First-principles data

bare TiN(100), reaction [C6H5S]* + MoCl5 → Cl* + [C6H5S]MoCl4* at a full inhibitor layer of benzenethiol (bound by PhSH → C6H5S* + ½ H2; 2.8 per nm²), 1.78 nm² cell, gas at 10 Pa by transition-state theory on optB88-vdW//r2SCAN+rVV10 (remark: not checked against measurements; from a constrained structure, not a true saddle; no saddle was found; with estimated vibrations) → log10(r_fwd / s⁻¹) per site at 400 °C, reverse reaction neglected 4.1